DFT results

PET-MAD-S 1.6 (machine-learned potential) run on Al3CuAgLa [P-6m2] finished: V/N = 19 Å^3/atom
vdW-DF-cx run on ZnMg3O4 [P4/mmm], [100] axis strained uniaxially by -3% finished: computed smallest valence-to-conduction band gap at the same k-point = 3.613 eV
r2SCAN+D3(BJ) run on SbO2At [Cmcm], +2% biaxial strain in the (001) plane, other dimensions held finished: E_strained − E_unstrained = 10.13 meV/atom, mean in-plane stress (negative in compression) = 3.694 GPa
AM05 run on GaGe3C3N [Pm], in the unit cell of GaSi3C3N finished: direction-averaged optical dielectric constant = 6.791, mean long-wavelength refractive index = 2.606
HSE run on Ba2Sr2O3 [Cmm2] finished: formation enthalpy = -2.1 eV/atom
SevenNet-0 (machine-learned potential) run on Rh4NiPtAl6 [I4/mmm] finished: bulk modulus B_0 = 188 GPa
GFN1-xTB (tight binding) run on Al3GaPAs3 [Cm], -0.5% isotropic strain within the (010) plane finished: E_strained − E_unstrained = 0.424 meV/atom, mean in-plane stress (negative in compression) = -0.618 GPa
SevenNet-l3i5 (machine-learned potential) run on AlNiCoNb [F-43m], [111] axis strained uniaxially by +2% finished: E_strained − E_unstrained = -0.711 meV/atom, stress along the uniaxial loading direction (positive for tension) = 0.811 GPa
DFT-LDA run on Zn2CuGe [Pmm2] finished: V/N = 14 Å^3/atom
DFT-LDA run on KLiWO4 [I-4] finished: conduction-band effective mass = 0.74 m₀
GGA-PBEsol run on La2GaFeO6 [R-3] (remark: not the ground state) finished: V/N = 12 Å^3/atom
HSE run on ZnCd6S7 [R3m] finished: computed electronic band gap = 2.2 eV